| formula | space group | system | theory | remark | result |
|---|---|---|---|---|---|
| AlN(10-10) fully covered with Al-OH and N-H groups (one OH per top Al, one H per top N) | - | intact adsorbed AlMe3, coverage 1.08 per nm² | r2SCAN on r2SCAN+rVV10 geometries | the surface is metastable, as it has a lower form | shift of the vacuum level by the adsorbate (relative to the adsorbate-free surface) 0.83 eV |
| cubic Y2O3 | Ia-3 | Cu on Y's site, charge -1, spin 1/2, on the Y site with 6 O at a mean 2.28 Å, about C1 symmetry, nucleus: Cu with 4 O at 1.96 to 2.13 Å, part of the defect and with the most spin | HSE06 | not checked against measurements | quadrupole coupling eQVzz/h of ⁶³Cu 88.3 MHz; field-gradient asymmetry η 0.63 |
| thermal ALD of ZrAl3 on Al-terminated D023-ZrAl3(110) from ZrF4, then AlCl3, then H2 | - | doses: 10 Pa for 2 s then 100 Pa for 10 s then 100 Pa for 10 s, with 5 s purges | a mean-field microkinetic model on RPBE//rev-vdW-DF2 (worse than guessing on published processes) | this model missed its lab check; no growth of ZrAl3; that may be false, as this functional puts deposition too far uphill | net Al growth per cycle (100 °C) 0.00 atoms/nm²; net Zr growth per cycle (100 °C) 0.00 atoms/nm² |
| polar Pca2₁ phase of HfO2 with 6.25 cat.% Mg and 12.5 cat.% Nb | - | stress-free, one quasi-random Hf26Nb4Mg2O64 cell, single domain, axis 1 the long one and 3 along the polarization as counted from fluorite | r²SCAN | not checked against measurements | piezoelectric constant d33 -1.5 pm/V; piezoelectric constant d31 -7.2 pm/V; piezoelectric constant d32 -1.8 pm/V; piezoelectric constant d15 -4.8 pm/V; piezoelectric constant d24 7.3 pm/V; piezoelectric constant d33,f of a clamped film (along c) -3.67 pm/V |
| pristine NiSi(010) in the Pnma setting with b as the smallest lattice parameter | - | F atom (bonded to Ta; F-Ta 1.86 Å; one of 2 alike) of intact adsorbed TaF5, coverage 0.89 per nm² | r2SCAN ΔSCF on r2SCAN+rVV10 geometries | not checked against measurements; the thin slab distorts; the surface is metastable, as it has a lower form; partly dissociated, with a bond stretched by over 18%; at best metastable, as a reacted form is lower | core-level F 1s binding-energy shift (relative to F bonded to Ta in gaseous TaF5, a mean over 5 such atoms, after adding the adsorbate-free surface's work function) -3.48 eV; initial-state part of the F 1s shift (relative to F bonded to Ta in gaseous TaF5, a mean over 5 such atoms, after adding the adsorbate-free surface's work function) -0.94 eV; final-state (screening) part of the F 1s shift (relative to F bonded to Ta in gaseous TaF5, a mean over 5 such atoms, after adding the adsorbate-free surface's work function) -2.54 eV |
| ligand-exchange pathway from WH3(O)Cl + BH3 to WH4(O) + BH2Cl in the gas phase | - | - | collision-limit rate theory on ωB97M-V//ωB97X-D3(BJ) | not checked against measurements; no saddle was found, and the real rate may be far lower; the pair may be trapped as a complex | log10 of an upper bound on the reaction probability per collision (100 °C, high-pressure limit) -12.3; log10 of an upper bound on the reaction probability per collision (200 °C, high-pressure limit) -9.6; log10 of an upper bound on the reaction probability per collision (300 °C, high-pressure limit) -7.8; log10 of an upper bound on the reaction probability per collision (400 °C, high-pressure limit) -6.6 |
| In-Ga-Zn oxide (amorphous, 10:1:1 metal atomic ratio) | - | O atom (bonded to 4 In; 3.11 Å from the defect) at interstitial H (charge -1; as H on metal; nearest metals In at 1.8 Å, In at 2.6 Å, In at 2.9 Å, In at 3.0 Å and In at 3.1 Å) | LAK on r2SCAN geometries | such values missed their lab check; a learned potential made the glass; the structure isn't a minimum in HSE06; usually not the lowest form at this charge | quadrupole coupling C_Q of ¹⁷O -2.03 MHz |
| electron-impact fragmentation of BH2(NiPr2) gas into the cation BH(NiPr2)⁺ and the atomic anion H⁻ | - | - | B2GP-PLYP-D3(BJ)//ωB97X-D3(BJ) | not checked against measurements | thermochemical threshold energy at 0 K 9.68 eV |
| HfO2 | Pca21 | Y on Hf's site next to interstitial H, in its lowest form at each charge | r²SCAN | not checked against measurements | transition level above valence band (0/-2) 3.24 eV; pressure coefficient of the transition level's height above the valence band (0/-2) 6 meV/GPa; pressure coefficient of the transition level's depth below the conduction band (0/-2) 5 meV/GPa |
| (111)-oriented TiN with one NH on every N site of the next growth layer | - | surface Ti atom (bonded to 3 N, and to 3 O of the adsorbate; 1.0 Å above the adsorbate-free surface's top heavy atom) beside intact adsorbed O3, coverage 1.08 per nm² | r2SCAN on r2SCAN+rVV10 geometries | an idealized termination; at best metastable, as a reacted form is lower; a bond of the surface opens | Bader charge of Ti (ground state) 2.12 e; Bader charge of Ti (with the core hole, counting its charge) 1.79 e |
| Sb_6 on clean rutile TiO2(110) | - | lowest heaped or upright form | r2SCAN+rVV10 | depends on the slab's thickness | shortest Sb-Sb distance within the cluster 2.80 Å; shortest distance to a surface O atom 2.09 Å; net Bader charge on the cluster 0.54 e; net Hirshfeld spin moment on the cluster 0.0 μB; adhesion energy against the free cluster frozen in this shape (positive if bound) 2.62 eV |
| third transition state in the aqueous cleavage of the Si-O bond of Si(OH)3-OC(O)CH3 (a cluster model of deposited SiO2) by HF | - | 3 further explicit waters, etchant at 1 mol/L, associative path; at this point: Si-O breaks and H transfer | B3LYP-D4/C-PCM | - | Si-O distance (bond to the leaving group) 1.935 Å; magnitude of the imaginary frequency 657 cm-1 |
| Si–N scission of a water-solvated silicon nitride cluster (Si(OH)3-NHSi(NH2)3) by HF in combination with the H3O⁺ cation | - | 3 further explicit waters, etchant at 1 mol/L, its parts already together, an alternative to the lowest path found, associative path | ωB97M-V/C-PCM//B3LYP-D4 | this method missed its lab check; ωB97M-V's Si-N barriers are far below those from measured etch rates | Gibbs energy barrier at 25 °C (largest rise from the reactants or any minimum reached first) 46.1 kJ/mol |
| amorphous Ga-Zn oxide (Ga:Zn = 1:2) | - | O atom (neighbours Ga at 1.87 Å (which has 4 O), Zn at 1.94 Å (4 O), Zn at 2.02 Å (4 O), Zn at 2.06 Å (4 O)), defect-free, quenched sample 6, 1 eV broadening, energy scale calibrated to ZnO's measured peak | r2SCAN with a full core hole | not checked against measurements; a learned potential made the glass | peak cross-section of the O K-edge absorption (1st of 2 peaks) 1.24 Mb; peak cross-section of the O K-edge absorption (2nd of 2 peaks) 1.09 Mb |
| substitutional nitrogen (N_O) near the interface in an amorphous HfO2-on-In3GaZn2O8 stack, both layers amorphous | - | 0.5 Å into the amorphous In3GaZn2O8 from interface 1, at a site bonded to 1 Ga + 1 Hf + 1 Zn | HSE06 | one site in one model; this method missed its lab check | isotropic N-14 hyperfine coupling of the atom with the most spin (charge state +2) 22.7 MHz |
| encounter complex of the gas-phase O transfer CuI + N2O → CuOI + N2 | - | singlet | PBE0-D3(BJ)//ωB97X-D3(BJ) | not checked against measurements | enthalpy at 298 K relative to the separated reactants -84.7 kJ/mol |
| Si-terminated C49-TiSi2(021) (axes a < c < b) under thermal ALD of TiSi2 with TiBr4, SiCl4 and H2 pulses in that sequence | - | doses: 10 Pa for 2 s then 100 Pa for 10 s then 100 Pa for 10 s, with 5 s purges | a mean-field microkinetic model on rev-vdW-DF2 (worse than guessing on published processes) | this model missed its lab check; no growth of TiSi2; that may be false, as this functional puts deposition too far uphill | net Si growth per cycle (400 °C) 0.010 atoms/nm²; net Ti growth per cycle (400 °C) 0.010 atoms/nm² |
| a shorted capacitor of wurtzite Al0.67Sc0.33N (0001) between Mo(110) electrodes | - | 8 cation planes thick, ordered alloy with zigzag chains of the rarer cation, bcc Mo strained to fit the film, single domain, with In in place of all the outermost cations at its top interface, polarized away from the top interface, at the interface that the polarization points away from | r2SCAN+rVV10 | not checked against measurements; an interface reacted | areal density of contacts from the film's N to the electrode's Mo 37.4 per nm²; shortest length of contacts from the film's N to the electrode's Mo 1.98 Å; mean length of contacts from the film's N to the electrode's Mo 2.06 Å; areal density of contacts from the film's In to the electrode's Mo 10.9 per nm²; shortest length of contacts from the film's In to the electrode's Mo 2.86 Å; mean length of contacts from the film's In to the electrode's Mo 3.34 Å |
| elementary step AlHF2* + * → AlHF* + F* on Ir(111) | - | - | rev-vdW-DF2 | this method missed its lab check; a bond is so stretched that an adsorbate may be little more than its pieces; no saddle was found on the path; the top lies below the separated reactants or products | energy of the proposed path's top above the adsorbed reactant 1.08 eV |
| hexagonal lanthanum oxide | - | point defect Ge_La, net spin 1 μB at charge 0 and 0 μB at charge -1, in a metastable form at charge 0 | HSE06 | one charge is never the lowest (negative U); the host also self-traps holes; such values missed their lab check | emission width at 0 K (hole capture at charge -1) 0.49 eV |
| otherwise clean InSb(110) | - | reaction Cl* + H* → HCl(g) (recombinative desorption) at two top atoms that face each other across a trough (In-Cl and Sb-H), 1.80 nm² cell | transition-state theory on ωB97M-V//r2SCAN+rVV10 | r2SCAN+rVV10 missed its lab check on barriers; the products lie above the transition state | log10 of the rate constant of crossing the barrier in s⁻¹ (300 °C) 6.9; log10 of the rate constant of crossing the barrier in s⁻¹ (400 °C) 7.7; log10 of the rate constant of crossing the barrier in s⁻¹ (500 °C) 8.3 |
| cadmium telluride | F-43m, no. 216 | in compression along [100], other stresses relaxed | r²SCAN | - | stiffness of the softest long-wavelength acoustic wave (at 20% compressive strain) 3.6 GPa; stiffness of the softest long-wavelength acoustic wave (at 26% compressive strain) 4.2 GPa; stiffness of the softest long-wavelength acoustic wave (at 28% compressive strain) 4.9 GPa |
| N_Si close to the HfO2–Si(001) interface | - | 8.2 Å into the Si from interface 2, the lower (001) face of Si against HfO2 | HSE06 | one site in one model; shallow levels aren't counted | stable charge with the Fermi level at the VBM of Si 1 e; stable charge with the Fermi level at the CBM of Si -1 e |
| (110) surface of molybdenum with a 2×1 superstructure of oxygen in threefold hollows at half-monolayer coverage | - | C atom (in C11H19O2; bonded to O and 2 C; one of 2 alike) of reacted 2,2,6,6-tetramethyl-3,5-heptanedione (enol) (split into C11H19O2 (on Mo) and H (on O)), coverage 0.55 per nm² | r2SCAN on r2SCAN+rVV10 geometries | other products may be lower | Bader charge of C (ground state) 0.67 e; Bader charge of C (with the core hole, counting its charge) -0.47 e; adsorbate's gain of Bader electrons with the core hole (which overstates the charge transfer) 1.06 |